Calculated properties

We ran transition-state theory on optB88-vdW//r2SCAN+rVV10 on tricarbonyl(1,3-cyclohexadiene)ruthenium adsorbed on a full inhibitor layer of butanethiol (bound by BuSH → C4H9S* + ½ H2; 6.1 per nm²), less one molecule per cell, on bare Cu(111) (1.48 nm² cell) (remark: not checked against measurements; with estimated vibrations) and found that its log10 of the molecular desorption rate constant in s⁻¹ at 150 °C is 9.9, its log10 of the molecular desorption rate constant in s⁻¹ at 250 °C is 11.4 and its log10 of the molecular desorption rate constant in s⁻¹ at 350 °C is 12.5.
We ran transition-state theory on rev-vdW-DF2//r2SCAN+rVV10 on MoF6 adsorbed on monoclinic HfO2(001) (aminated, bridging NH2: 3.8 nm⁻², bridging OH: 3.8 nm⁻²) (supercell area of 1.06 nm²) (remark: not checked against measurements; includes a surface proton's move; the slab has a lower form) and found that its k_B T² d ln k_des/dT for molecular desorption at 250 °C is 0.83 eV, its log10 of the molecular desorption rate constant in s⁻¹ at 150 °C is 7.9, its log10 of the molecular desorption rate constant in s⁻¹ at 250 °C is 9.8, its log10 of the molecular desorption rate constant in s⁻¹ at 350 °C is 11.1 and its log10 of the molecular desorption rate constant in s⁻¹ at 450 °C is 12.0.
We ran transition-state theory on rev-vdW-DF2//r2SCAN+rVV10 on bis(cyclopentadienyl)dimethylhafnium adsorbed on a full inhibitor layer of butanethiol (bound by BuSH → C4H9S* + ½ H2; 5.7 per nm²), less one molecule per cell, on bare Ru(0001) slab (supercell area of 1.57 nm²) (remark: not checked against measurements; with estimated vibrations) and found that its k_B T² d ln k_des/dT for molecular desorption at 250 °C is 0.50 eV, its log10 of the molecular desorption rate constant in s⁻¹ at 150 °C is 11.9 and its log10 of the molecular desorption rate constant in s⁻¹ at 250 °C is 13.0.
We ran transition-state theory on r2SCAN+rVV10 on dicarbonyl(cyclopentadienyl)(ethyl)ruthenium adsorbed on a full inhibitor layer of acetic acid (bound by AcOH → C2H3O2* + ½ H2; 5.6 per nm²), less one molecule per cell, on bare TiN(100) (1.78 nm² cell) (remark: not checked against measurements; with estimated vibrations) and found that its k_B T² d ln k_des/dT for molecular desorption at 250 °C is 1.13 eV, its log10 A (s⁻¹), molecular desorption, 250 °C is 17.9, its log10 of the molecular desorption rate constant in s⁻¹ at 150 °C is 4.5, its log10 of the molecular desorption rate constant in s⁻¹ at 250 °C is 7.1 and its log10 of the molecular desorption rate constant in s⁻¹ at 350 °C is 8.8.
We ran transition-state theory on ωB97M-V//r2SCAN+rVV10 on the reaction Ru(cymene)(chd·H)* + H2 → Ru(chd·H)(H2)* + cymene (with further changes of bonds) on non-crystalline SiO2 (OH coverage 4.1 nm⁻²) carrying the adduct of O-H* + Ru(cymene)(chd) → O-Ru(cymene)(chd·H)* (cell footprint 1.45 nm², gas pressure set to 10 Pa) (remark: not checked against measurements; one patch of a glass that a learned potential made; other bonds change too; the precursor's own reaction is doubtful; the slab has a lower form; with estimated vibrations) and found that its activation energy from the local Arrhenius slope for gaseous product desorption at 250 °C is 0.89 eV and its log10 of the first-order rate constant for desorption of the gaseous product in s⁻¹ at 250 °C is 9.0.
When the reaction SiH2(NEt2)2 → SiH(NEt2)2* + H* (SiH2(NEt2)2 = bis(diethylamino)silane) at a full inhibitor layer of aniline (bound by aniline → C6H6N* + ½ H2; 2.7 per nm²), less one molecule per cell, on bare W(110) slab (cell footprint 1.48 nm², gas pressure set to 10 Pa) is calculated with transition-state theory on rev-vdW-DF2//r2SCAN+rVV10 (remark: not checked against measurements; an unconfirmed saddle; assumes that the H is carried off; with estimated vibrations), the base-10 logarithm of the per-site net rate in s⁻¹ at 150 °C, assuming no competing reactions is 4.3, the base-10 logarithm of the per-site net rate in s⁻¹ at 250 °C, assuming no competing reactions is 4.2 and the base-10 logarithm of the per-site net rate in s⁻¹ at 350 °C, assuming no competing reactions is 4.2.
When the reaction MoH2(C5H5)* + H2 → MoH3* + CpH on amorphous Si3N4 with 4.3 NH2 and 4.3 NH per nm², carrying the product of N-H* + MoCp2H2 → N-MoH2(C5H5)* + CpH (1.16 nm² cell) is calculated with rev-vdW-DF2//r2SCAN+rVV10 (remark: not checked against measurements; a lower path may exist; its edge-sharing tetrahedra may be unusually reactive; one patch of a glass that a learned potential made; the slab has a lower form), the transition-state energy relative to the separated reactants is 0.38 eV.
When the reaction O-H* + MoO2Cl2 → O-MoO2Cl* + HCl at a full inhibitor layer of pyridine (bound by pyridine → C5H4N* + H*; 2.0 per nm²) on amorphous MoO3 with 4.1 × 10¹⁴ OH/cm² (model of Mo native oxide) (cell footprint 1.46 nm², gas pressure set to 10 Pa) is calculated with transition-state theory on optB88-vdW//r2SCAN+rVV10 (remark: not checked against measurements; a structure isn't fully relaxed; from a constrained structure, not a true saddle; its electronic state is in doubt; one patch of a glass that a learned potential made; with estimated vibrations), the Arrhenius activation energy at 400 °C, relative to the adsorbed state is 0.74 eV and the lg(k/s⁻¹) for the reaction starting from the adsorbed state, 400 °C is 7.2.
When the reaction Hf(NO3)4 → Hf(NO3)3* + NO3* on wurtzite CoO(0001) with 5.7 bridging OH per nm² (a model of native cobalt oxide) (cell footprint 1.40 nm², gas pressure set to 10 Pa) is calculated with transition-state theory on r2SCAN+rVV10 (remark: this method missed its lab check on sticking probabilities; a lower path may exist; includes a rearrangement of the surface; the adsorbed molecule has a nearly broken bond), the Arrhenius activation energy at 250 °C, relative to the adsorbed state is 0.75 eV, the log10 of the pre-exponential factor for the reaction from the adsorbed state in s⁻¹ at 250 °C is 11.2, the lg(k/s⁻¹) for the reaction starting from the adsorbed state, 250 °C is 4.0 and the lg(r_f / s⁻¹) per site, reverse reaction excluded, T = 250 °C is 3.7.
We ran r2SCAN+rVV10 on the reaction C4H9S* → C4H9* + S* at a full inhibitor layer of butanethiol (bound by BuSH → C4H9S* + ½ H2; 5.0 per nm²) on Mo(110) + (2×1)-O(3-fold hollow) at θ = 1/2 (supercell area of 1.82 nm²) and found that its atoms-in-molecules (AIM) charge of the reacting Mo atom at the transition state is 0.68 e, its atoms-in-molecules (AIM) charge of the reacting C atom at the transition state is -0.15 e and its atoms-in-molecules (AIM) charge of the reacting S atom at the transition state is -0.63 e.